Relaxed structures from a DFT study of these cases:
- interstitial Ar in ZrN (Fm-3m); Ar takes a site of N and pushes that atom out
- a neutral N vacancy in ZrN (Fm-3m)
- Ar trapped at a vacancy of N in ZrN (Fm-3m)
- Ar migration by the interstitial mechanism in ZrN (Fm-3m); at rest Ar takes a site of N and pushes that atom out

They can include metastable forms, forms that only their symmetry keeps from distorting, and reference structures, such as a clean host or a free molecule. Many lattices were held, and may come from another functional. Learned potentials proposed many of the starting structures, and made any amorphous part.

A supercell (1 Ar, 64 N and 64 Zr atoms), relaxed in r2SCAN:
129
Lattice="0 9.1772 9.1772 9.1772 0 9.1772 9.1772 9.1772 0" pbc="T T T"
N 4.603 4.568 2.291
Zr 6.898 4.609 2.292
Zr 4.605 6.891 2.296
N 6.88 6.885 2.294
Zr 9.156 6.868 2.299
Zr 6.871 9.159 2.299
N 9.2 9.164 2.296
Ar 1.97 2.614 2.614
N 4.604 2.29 4.569
Zr 6.898 2.291 4.61
Zr 0.006 4.574 4.575
N 2.293 4.583 4.585
Zr 4.567 4.585 4.586
N 6.885 4.592 4.593
Zr 9.179 4.589 4.59
Zr 2.296 6.896 4.6
N 4.595 6.892 4.597
Zr 6.885 6.884 4.601
N 9.173 6.886 4.59
Zr 11.474 6.867 4.61
N 6.874 9.164 4.595
Zr 9.175 9.202 4.588
N 11.472 9.163 4.569
Zr 13.767 9.173 4.615
Zr 6.864 11.463 4.599
N 9.184 11.474 4.589
Zr 11.52 11.427 4.957
Zr 4.605 2.295 6.892
N 6.88 2.292 6.886
Zr 9.156 2.297 6.869
N 4.595 4.596 6.894
Zr 6.885 4.6 6.885
N 9.173 4.589 6.888
Zr 11.474 4.609 6.869
N 2.29 6.875 6.877
Zr 4.599 6.887 6.888
N 6.881 6.883 6.884
Zr 9.167 6.879 6.881
N 11.472 6.884 6.886
N 4.591 9.174 6.902
Zr 6.878 9.172 6.887
N 9.17 9.169 6.891
Zr 11.471 9.16 6.899
N 13.777 9.17 6.907
N 6.892 11.476 6.875
Zr 9.168 11.465 6.903
N 9.183 13.761 6.883
Zr 11.474 13.776 6.897
N 11.477 11.467 7.05
N 2.131 9 9.001
N 4.77 11.629 8.999
Zr 6.928 11.47 9.149
Zr 6.871 2.298 9.16
N 9.2 2.295 9.166
N 6.874 4.594 9.165
Zr 9.175 4.587 9.203
N 11.472 4.568 9.165
Zr 13.767 4.613 9.175
N 4.59 6.901 9.175
Zr 6.877 6.886 9.173
N 9.17 6.889 9.17
Zr 11.471 6.898 9.161
N 13.777 6.906 9.171
Zr 4.527 9.24 9.241
N 6.858 9.177 9.178
Zr 9.191 9.18 9.181
N 11.479 9.192 9.193
Zr 13.762 9.182 9.183
N 16.033 9.169 9.17
Zr 18.324 9.18 9.182
N 9.184 11.473 9.198
Zr 11.45 11.485 9.183
N 13.75 11.467 9.19
Zr 13.768 13.746 9.182
N 6.897 13.777 9.172
Zr 9.183 13.757 9.179
N 11.475 13.762 9.199
N 9.169 16.045 9.172
Zr 11.476 16.023 9.152
N 3.324 10.447 10.449
Zr 11.52 4.956 11.428
Zr 17.982 11.423 11.425
N 9.184 4.588 11.476
N 6.892 6.874 11.478
Zr 9.168 6.902 11.467
N 11.477 7.05 11.468
Zr 6.928 9.148 11.471
N 9.184 9.197 11.474
Zr 11.45 9.182 11.486
N 13.75 9.189 11.468
Zr 4.772 11.471 11.473
N 6.925 11.464 11.466
Zr 9.171 11.486 11.487
N 11.469 11.477 11.478
Zr 13.763 11.491 11.492
N 15.891 11.464 11.465
N 9.177 13.768 11.472
Zr 11.457 13.766 11.488
N 13.744 13.761 11.467
Zr 16.041 13.775 11.464
N 11.475 16.012 11.469
Zr 13.79 16.017 11.47
Zr 11.476 18.173 11.464
N 4.77 8.997 11.63
Zr 13.768 9.181 13.747
N 9.182 6.882 13.762
N 6.897 9.171 13.778
Zr 9.183 9.178 13.758
N 11.475 9.197 13.763
N 9.177 11.471 13.769
Zr 11.457 11.486 13.767
N 13.744 11.466 13.762
N 11.467 13.765 13.767
Zr 13.766 13.757 13.758
N 16.063 13.761 13.763
N 13.772 16.049 13.776
Zr 16.069 16.053 13.777
N 9.169 9.171 16.047
Zr 11.476 9.151 16.024
N 11.475 11.468 16.013
Zr 13.79 11.469 16.018
N 13.772 13.775 16.05
Zr 16.069 13.776 16.054
Zr 13.778 16.064 16.065
N 16.058 16.061 16.062
Zr 18.338 16.052 16.053
Zr 16.056 18.341 16.064
Zr 11.476 11.462 18.174
Zr 16.056 16.063 18.342

A supercell (1 Ar, 63 N and 64 Zr atoms), relaxed in r2SCAN:
128
Lattice="0 9.1772 9.1772 9.1772 0 9.1772 9.1772 9.1772 0" pbc="T T T"
Zr 0.006 0.008 0.01
Zr 4.579 4.581 0.009
Ar 2.291 2.293 2.302
N 4.582 4.583 2.295
Zr 6.884 4.607 2.294
Zr 4.606 6.885 2.294
N 6.881 6.883 2.296
Zr 9.157 6.881 2.298
Zr 6.88 9.159 2.298
N 9.181 9.182 2.298
Zr 4.579 0.007 4.582
N 4.582 2.293 4.584
Zr 6.884 2.292 4.609
Zr 0.005 4.581 4.583
N 2.291 4.583 4.585
Zr 4.579 4.581 4.583
N 6.889 4.592 4.594
Zr 2.291 6.885 4.609
N 4.591 6.891 4.594
Zr 6.883 6.884 4.6
N 9.171 6.88 4.594
Zr 11.468 6.872 4.609
N 6.879 9.172 4.594
Zr 9.184 9.185 4.584
N 11.47 9.184 4.583
Zr 6.871 11.47 4.609
N 9.182 11.471 4.584
Zr 11.476 11.478 4.879
Zr 4.605 2.292 6.887
N 6.881 2.294 6.885
Zr 9.157 2.296 6.883
Zr 2.291 4.607 6.887
N 4.591 4.592 6.893
Zr 6.883 4.598 6.886
N 9.171 4.592 6.882
Zr 11.469 4.607 6.874
N 2.293 6.882 6.885
Zr 4.596 6.884 6.886
N 6.882 6.883 6.885
Zr 9.168 6.88 6.882
N 11.47 6.883 6.885
Zr 13.772 6.885 6.887
Zr 2.295 9.158 6.883
N 4.591 9.172 6.882
Zr 6.879 9.17 6.882
N 9.172 9.174 6.886
Zr 11.472 9.159 6.896
N 13.769 9.173 6.887
Zr 4.606 11.47 6.874
N 6.882 11.472 6.885
Zr 9.158 11.473 6.896
N 9.172 13.771 6.888
N 11.47 11.471 6.985
Zr 6.88 2.296 9.161
N 9.181 2.296 9.184
N 6.879 4.593 9.174
Zr 9.184 4.582 9.187
N 11.47 4.582 9.185
Zr 2.295 6.881 9.161
N 4.591 6.88 9.174
Zr 6.879 6.88 9.171
N 9.172 6.884 9.176
Zr 11.472 6.894 9.161
N 13.769 6.886 9.175
N 2.294 9.181 9.184
Zr 4.58 9.185 9.187
N 6.883 9.174 9.176
Zr 9.18 9.181 9.183
N 11.472 9.184 9.187
Zr 13.76 9.179 9.181
N 16.051 9.173 9.175
N 4.581 11.471 9.185
Zr 6.892 11.473 9.161
N 9.183 11.473 9.187
Zr 11.467 11.468 9.16
N 13.759 11.472 9.185
N 6.884 13.771 9.175
Zr 9.178 13.761 9.181
N 11.47 13.76 9.185
Zr 13.762 13.764 9.183
N 9.172 16.052 9.175
Zr 6.871 4.607 11.472
N 9.182 4.583 11.473
Zr 11.476 4.875 11.479
Zr 4.606 6.872 11.472
N 6.881 6.883 11.473
Zr 9.158 6.894 11.475
N 11.47 6.982 11.473
N 4.581 9.184 11.473
Zr 6.892 9.159 11.475
N 9.183 9.184 11.475
Zr 11.467 9.158 11.471
N 13.759 9.183 11.473
Zr 4.874 11.478 11.479
N 6.98 11.471 11.473
Zr 9.157 11.468 11.47
N 11.47 11.472 11.474
Zr 13.784 11.475 11.477
N 15.959 11.472 11.474
Zr 18.065 11.465 11.466
N 9.182 13.76 11.473
Zr 11.473 13.785 11.477
N 13.757 13.759 11.471
N 11.47 15.961 11.474
Zr 11.464 18.067 11.466
N 9.172 6.886 13.773
N 6.884 9.174 13.773
Zr 9.178 9.179 13.763
N 11.47 9.183 13.762
Zr 13.762 9.181 13.766
N 9.182 11.472 13.762
Zr 11.473 11.475 13.787
N 13.757 11.47 13.761
Zr 9.18 13.764 13.766
N 11.468 13.758 13.761
Zr 13.761 13.762 13.764
N 16.058 13.769 13.771
N 13.768 16.059 13.771
Zr 16.061 16.063 13.775
N 11.47 11.472 15.965
N 9.172 9.174 16.054
N 13.768 13.769 16.061
Zr 16.061 13.774 16.064
N 16.058 16.06 16.062
Zr 18.344 16.059 16.061
Zr 16.057 18.345 16.061
Zr 11.463 11.465 18.071
Zr 16.057 16.059 18.347
